{"formula": "m-ZrO2", "case": "Fe substitutional on Zr, μ_tot(q = +2) = 6 μB, μ_tot(q = +1) = 5 μB", "xc": "HSE", "remark": "the host also self-traps holes; such energies were too low in their lab check", "vertical photoionization energy (hole release from charge +2) [eV]": 1.61}
{"formula": "ordered Hf0.5Zr0.5O2", "sg": "Pc", "case": "O interstitial, net spin moment: 0 μB for charge +2, 1 μB for charge +1, metastable defect configuration for charge +1", "xc": "HSE", "remark": "one charge is never the lowest (negative U); the host also self-traps holes; such energies were too low in their lab check", "vertical photoionization energy (hole release from charge +2) [eV]": 5.23}
{"formula": "monoclinic HfO2", "case": "complex formed by H at an interstitial site and an In substitutional on Hf, net spin moment: 1 μB for charge -1, 0 μB for charge -2, metastable defect configuration for charge -2", "xc": "HSE", "remark": "one charge is never the lowest (negative U); a lower electronic state was found; the pair isn't bound at some charges; one charge would lose its carrier to a band; such energies were too low in their lab check", "vertical photoionization energy (electron release from charge -2) [eV]": 0.74}